DFT results

## initially bare (111)-oriented bixbyite In<sub>2</sub>O<sub>3</sub> after a surface uptake of 20.3 × 10¹⁴ H atoms/cm², A = 1.78 nm² per surface cell
r2SCAN+rVV10 results
remark: a rebuilt layer, which a real surface needn't reach; electrons probably enter the slab's conduction band, so it's sensitive to the cell and method; from a provisional projection
avg. ICOHP (In–O back bonds, intact), before modification, surface In binding 1 added H: -3.69 eV
mean ICOHP of the intact In–O back bonds after modification, for surface In bonded to 1 added H: -3.25 eV